crystal & case & method & remark & Bader charge of the attacked In [e] & Bader charge of the leaving O [e] & Bader charge of the molecule's F [e] & Bader charge of the transferred H [e] \\
\hline
In2O3 (amorphous) & reaction In-O + HF → In-F + H-O of one molecule with one In-O bond, at one 2.3 Å bond picked as typical, with the attacked In bonded to 7 O, and the leaving O to 4 In at angles of 99°, 107° and 121° to the bond, in the product & r2SCAN+rVV10 & a learned potential made the glass; other bonds change too; the molecule falls apart with no barrier & 2.00 & -1.31 & -0.81 & 0.66 \\